{"compound": "low-density a-InGaZnO4 (ρ = 4.75 g/cm³)", "system": "Zn atom (bonded to 3 O at 1.84 to 2.00 Å), undefected host, quenched structure no. 8", "method": "r²SCAN", "remark": "such values missed their lab check; a learned potential made the glass", "QCC C_Q for Zn-67 [MHz]": 50.3, "EFG asymmetry parameter η": 0.67}